Computed values

* fluorine-assisted abstraction CH3OH* + F* → CH3O* + HF* on Rh(111) precovered with 9.9 F per nm², 1.01 nm² surface supercell: harmonic transition-state theory on RPBE//rev-vdW-DF2 log10 k_fwd (s⁻¹ per site, unit coverages) at 200 °C 5.7, log10 k_fwd (s⁻¹ per site, unit coverages) at 300 °C 7.1, log10 k_fwd (s⁻¹ per site, unit coverages) at 400 °C 8.1
* the reaction Ir(EtCp)(chd)* → Ir(cyclo[C(CHCH3)CHCHCHCH])(chd)* + H* on Ir(211), chd: 1,3-cyclohexadiene: harmonic transition-state theory on rev-vdW-DF2 (remark: this method missed its lab check on barriers; an adsorbate's ring lies on the surface, and has nearly left its metal; the saddle is mainly another motion than the bond's breaking) log10(kf/s⁻¹) at 200 °C 9.4, log10(kf/s⁻¹) at 300 °C 9.9, log10(kf/s⁻¹) at 400 °C 10.2, base-10 logarithm of the per-site reverse rate constant in s⁻¹ at 300 °C and unit coverages -1.4
* surface step Si2H6* + F* → SiH3SiH2* + HF* on the Mo/Si-terminated (110) surface of tetragonal MoSi2: harmonic transition-state theory on optB88-vdW//rev-vdW-DF2 (remark: the same calculation in rev-vdW-DF2 missed its lab check on barriers; an adsorbate has partly split) log10 k_fwd (s⁻¹ per site, unit coverages) at 200 °C 1.8, log10 k_fwd (s⁻¹ per site, unit coverages) at 300 °C 3.7, log10 k_fwd (s⁻¹ per site, unit coverages) at 400 °C 5.1, base-10 logarithm of the per-site reverse rate constant in s⁻¹ at 300 °C and unit coverages 10.1
* reaction Co(tmeda)Cl2* → Co(CH3N(CH2)CH2CH2N(CH3)CH3)Cl2* + H* on Si-terminated CoSi2(111) precovered with 8.1 Cl per nm², 1.49 nm² cell, tmeda: tetramethylethylenediamine: harmonic transition-state theory on optB88-vdW//rev-vdW-DF2 (remark: the same calculation in rev-vdW-DF2 missed its lab check on clean surfaces' barriers; the surface itself rearranges; the barrier may be far too high, as the path may not begin at the reactant's lowest pose; may be too fast, as any rise to the separated fragments isn't counted) log10(kf/s⁻¹) at 200 °C -13.5, log10(kf/s⁻¹) at 300 °C -9.1, log10(kf/s⁻¹) at 400 °C -6.1
* the reaction SiH4* → SiH3* + H* on Ru(10-15) precovered with 8.9 O per nm², 1.35 nm² cell: harmonic transition-state theory on optB88-vdW//rev-vdW-DF2 (remark: the same calculation in rev-vdW-DF2 missed its lab check on clean surfaces' barriers; the layer rearranges into a higher form than its reference, and a lower one may exist; it may split as it lands; the search may have missed a lower arrangement of the layer; the saddle is mainly another motion than the bond's breaking) log10(kf/s⁻¹) at 200 °C 10.7, log10(kf/s⁻¹) at 300 °C 10.9, log10(kf/s⁻¹) at 400 °C 11.1
* formation of CH3NCH2* and H* from N(CH3)2* on the Co/Si-terminated CoSi(100) slab at an initial coverage of 12.8 Si* per nm², 1.17 nm² surface supercell: harmonic transition-state theory on RPBE//rev-vdW-DF2 (remark: the barrier may be too high, as the path starts above the reactants' lowest state; the surface itself rearranges) log10(kf/s⁻¹) at 200 °C -0.4, log10(kf/s⁻¹) at 300 °C 2.0, log10(kf/s⁻¹) at 400 °C 3.7
* SiBrI2* → SiI2* + Br* step on ZrSi2(021) with Si termination and axes c < a < b: harmonic transition-state theory on RPBE//rev-vdW-DF2 log10(kf/s⁻¹) at 200 °C 8.8, log10(kf/s⁻¹) at 300 °C 9.5, log10(kf/s⁻¹) at 400 °C 10.0, base-10 logarithm of the per-site reverse rate constant in s⁻¹ at 300 °C and unit coverages 1.8
* reaction Cu(hfac)(cod)* → Cu(cod)* + hfac* on Al-terminated θ-CuAl2(001) precovered with 3.8 CH3 per nm², 1.83 nm² cell, cod: 1,5-cyclooctadiene, hfac: hexafluoroacetylacetonate: harmonic transition-state theory on rev-vdW-DF2 (remark: this method missed its lab check on clean surfaces' barriers; the surface itself rearranges; a bond is so stretched that an adsorbate may be little more than its pieces; an adsorbed state may be short-lived; it may split as it lands; the search may have missed a lower arrangement of the layer; may be too fast, as any rise to the separated fragments isn't counted) log10(kf/s⁻¹) at 200 °C 8.9, log10(kf/s⁻¹) at 300 °C 9.6, log10(kf/s⁻¹) at 400 °C 10.1
* Si3H8(ads) → SiH3SiH2(ads) + SiH3(ads) on HfSi(210) (Si termination, cell axes b < c < a): harmonic transition-state theory on r²SCAN+rVV10//rev-vdW-DF2 (remark: the same calculation in rev-vdW-DF2 missed its lab check on barriers; an adsorbate has partly split) log10(kf/s⁻¹) at 200 °C 11.9, log10(kf/s⁻¹) at 300 °C 12.0, log10(kf/s⁻¹) at 400 °C 12.1, base-10 logarithm of the per-site reverse rate constant in s⁻¹ at 300 °C and unit coverages 6.4
* reaction PtF6* + H* → PtF5* + HF* on Si-terminated PtSi(011) (axes b < a < c) precovered with 2.5 H per nm², 1.58 nm² surface supercell: harmonic transition-state theory on rev-vdW-DF2 (remark: this method missed its lab check on clean surfaces' barriers; it may split as it lands; a lower path, on which other bonds change too, may exist; the path may rise further; only an estimate, as no saddle converged; may be too fast, as any rise to the separated fragments isn't counted; further bonds break past the saddle) log10 k_fwd (s⁻¹ per site, unit coverages) at 200 °C 2.6, log10 k_fwd (s⁻¹ per site, unit coverages) at 300 °C 4.5, log10 k_fwd (s⁻¹ per site, unit coverages) at 400 °C 5.8
* surface reaction HCO(ads) → CH(ads) + O(ads) on ScSi(010) with mixed Sc/Si termination (c < a < b): harmonic transition-state theory on r²SCAN+rVV10//rev-vdW-DF2 (remark: the same calculation in rev-vdW-DF2 missed its lab check on barriers) log10(kf/s⁻¹) at 200 °C 5.1, log10(kf/s⁻¹) at 300 °C 6.5, log10(kf/s⁻¹) at 400 °C 7.6, base-10 logarithm of the per-site reverse rate constant in s⁻¹ at 300 °C and unit coverages -2.4
* reaction Hf(NH3)(Cp)* → Hf(NH3)* + (Cp)* on Hf/N-terminated HfN(100): harmonic transition-state theory on RPBE//rev-vdW-DF2 (remark: only an estimate, as no saddle converged) log10(kf/s⁻¹) at 200 °C -1.9, log10(kf/s⁻¹) at 300 °C 0.7, log10(kf/s⁻¹) at 400 °C 2.6, base-10 logarithm of the per-site reverse rate constant in s⁻¹ at 300 °C and unit coverages 6.6
* TiSi2(111) surface reaction SiH3N(CH3)2* → SiH2N(CH3)2* + H* (C54 structure, Si-terminated slab, 8.8 at./nm² of preadsorbed Br), 1.36 nm² surface supercell: harmonic transition-state theory on r²SCAN+rVV10//rev-vdW-DF2 (remark: the same calculation in rev-vdW-DF2 missed its lab check on clean surfaces' barriers; the surface itself rearranges; an adsorbed state may be short-lived; it may split as it lands; the layer has a lower arrangement that the search missed; the search may have missed a lower arrangement of the layer; may include a further rebuilding of the surface; the layer is metastable; may be too fast, as any rise to the separated fragments isn't counted) log10(kf/s⁻¹) at 200 °C -4.4, log10(kf/s⁻¹) at 300 °C -1.6, log10(kf/s⁻¹) at 400 °C 0.4
* reaction CH2OH* → HCHO* + H* on Al-terminated D023-ZrAl3(110): harmonic transition-state theory on r²SCAN+rVV10//rev-vdW-DF2 (remark: the same calculation in rev-vdW-DF2 missed its lab check on barriers) log10(kf/s⁻¹) at 200 °C 4.5, log10(kf/s⁻¹) at 300 °C 5.9, log10(kf/s⁻¹) at 400 °C 6.9, base-10 logarithm of the per-site reverse rate constant in s⁻¹ at 300 °C and unit coverages 2.3
* reaction Ni(iPr-dad)2* → Ni(iPr-dad)* + iPr-dad* on Al/Ni-terminated NiAl(110) precovered with 7.3 CH3 per nm², 1.64 nm² cell, iPr-dad: 1,4-diisopropyl-1,4-diazabutadiene: harmonic transition-state theory on RPBE//rev-vdW-DF2 (remark: may be too fast, as any rise to the separated fragments isn't counted; the reactant is unbound in this method, so this means little) log10(kf/s⁻¹) at 200 °C -10.9, log10(kf/s⁻¹) at 300 °C -6.7, log10(kf/s⁻¹) at 400 °C -3.7
* reaction CN* → C* + N* on Ru/Si-terminated CsCl-type RuSi(110) precovered with 14.4 Si per nm², 0.97 nm² surface supercell: harmonic transition-state theory on r²SCAN+rVV10//rev-vdW-DF2 (remark: the same calculation in rev-vdW-DF2 missed its lab check on clean surfaces' barriers; the surface itself rearranges; an adsorbed state may be short-lived; only an estimate, as no saddle converged) log10(kf/s⁻¹) at 200 °C -1.2, log10(kf/s⁻¹) at 300 °C 0.9, log10(kf/s⁻¹) at 400 °C 2.5
* iodine-assisted abstraction CH3CH2OH* + I* → CH3CH2O* + HI* on Mo(110) precovered with 5.3 I per nm², 1.12 nm² surface supercell: harmonic transition-state theory on rev-vdW-DF2 (remark: this method missed its lab check on clean surfaces' barriers; the layer rearranges into a higher form than its reference, and a lower one may exist) log10 k_fwd (s⁻¹ per site, unit coverages) at 200 °C -2.2, log10 k_fwd (s⁻¹ per site, unit coverages) at 300 °C 0.3, log10 k_fwd (s⁻¹ per site, unit coverages) at 400 °C 2.2, base-10 logarithm of the per-site reverse rate constant in s⁻¹ at 300 °C and unit coverages 7.0
* the reaction CH2NH* → CH2* + NH* on Al-terminated Ni2Al3(10-11): harmonic transition-state theory on rev-vdW-DF2 (remark: this method missed its lab check on barriers) log10(kf/s⁻¹) at 200 °C -0.2, log10(kf/s⁻¹) at 300 °C 2.2, log10(kf/s⁻¹) at 400 °C 4.0, base-10 logarithm of the per-site reverse rate constant in s⁻¹ at 300 °C and unit coverages -5.9, log10 of the reactive sticking probability at 300 °C 0.0
* the reaction PO* → O* + P* on Pt(111): harmonic transition-state theory on optB88-vdW//rev-vdW-DF2 (remark: the same calculation in rev-vdW-DF2 missed its lab check on barriers) log10(kf/s⁻¹) at 200 °C -10.2, log10(kf/s⁻¹) at 300 °C -6.2, log10(kf/s⁻¹) at 400 °C -3.4, base-10 logarithm of the per-site reverse rate constant in s⁻¹ at 300 °C and unit coverages 3.4
* reaction NiCp(NO)* → Ni(Cp)* + NO* on Ni-terminated δ-Ni2Si(100) (axes b < a < c) precovered with 5.7 CH3 per nm², 1.05 nm² surface supercell: harmonic transition-state theory on r²SCAN+rVV10//rev-vdW-DF2 (remark: the same calculation in rev-vdW-DF2 missed its lab check on clean surfaces' barriers; the layer rearranges into a higher form than its reference, and a lower one may exist; DFT didn't follow the whole path; may be too fast, as any rise to the separated fragments isn't counted) log10(kf/s⁻¹) at 200 °C 4.8, log10(kf/s⁻¹) at 300 °C 6.3, log10(kf/s⁻¹) at 400 °C 7.4, log10(sr) at 300 °C, with sr the reactive sticking coefficient without blocking by the layer 0.0
* reaction Ni(iPr-amd)2* → Ni(CH3CH(CH3)NC(CH2)NCH(CH3)CH3)(iPr-amd)* + H* on Ni/Si-terminated NiSi(111) precovered with 3.9 Cl per nm², 1.54 nm² cell, iPr-amd: N,N'-diisopropylacetamidinate: harmonic transition-state theory on optB88-vdW//rev-vdW-DF2 (remark: the same calculation in rev-vdW-DF2 missed its lab check on clean surfaces' barriers; the surface itself rearranges; the layer rearranges into a higher form than its reference, and a lower one may exist; an adsorbed state may be short-lived; the saddle has no imaginary mode on a rigid slab; the search may have missed a lower arrangement of the layer; may be too fast, as any rise to the separated fragments isn't counted) log10(kf/s⁻¹) at 200 °C -2.2, log10(kf/s⁻¹) at 300 °C 0.4, log10(kf/s⁻¹) at 400 °C 2.2
* SiH2Cl–Cl bond-breaking step SiH2Cl2* → SiH2Cl* + Cl* on Si-terminated Mo3Si(110) with 3.7 N(CH3)2 nm⁻² preadsorbed, 1.35 nm² surface supercell: harmonic transition-state theory on r²SCAN+rVV10//rev-vdW-DF2 (remark: the same calculation in rev-vdW-DF2 missed its lab check on clean surfaces' barriers; the layer rearranges into a higher form than its reference, and a lower one may exist; the search may have missed a lower arrangement of the layer) log10(kf/s⁻¹) at 200 °C 8.6, log10(kf/s⁻¹) at 300 °C 9.3, log10(kf/s⁻¹) at 400 °C 9.8, base-10 logarithm of the per-site reverse rate constant in s⁻¹ at 300 °C and unit coverages 10.3, log10(sr) at 300 °C, with sr the reactive sticking coefficient without blocking by the layer 0.0
* reaction TaCp(CO)4* + H* → Ta(CO)4* + CpH* on N-terminated ε-TaN(10-11): harmonic transition-state theory on rev-vdW-DF2 (remark: this method missed its lab check on barriers; only an estimate, as no saddle converged) log10 k_fwd (s⁻¹ per site, unit coverages) at 200 °C 4.5, log10 k_fwd (s⁻¹ per site, unit coverages) at 300 °C 6.2, log10 k_fwd (s⁻¹ per site, unit coverages) at 400 °C 7.4, base-10 logarithm of the per-site reverse rate constant in s⁻¹ at 300 °C and unit coverages -5.0
* the reaction AlCl3* → AlCl2* + Cl* on Al-terminated Al3Ta(110) precovered with 7.2 Br per nm², 1.4 nm² cell: harmonic transition-state theory on r²SCAN+rVV10//rev-vdW-DF2 (remark: the same calculation in rev-vdW-DF2 missed its lab check on clean surfaces' barriers; the surface itself rearranges; the layer has a lower arrangement that the search missed; may include a further rebuilding of the surface; may be too fast, as any rise to the separated fragments isn't counted) log10(kf/s⁻¹) at 200 °C 2.5, log10(kf/s⁻¹) at 300 °C 4.1, log10(kf/s⁻¹) at 400 °C 5.3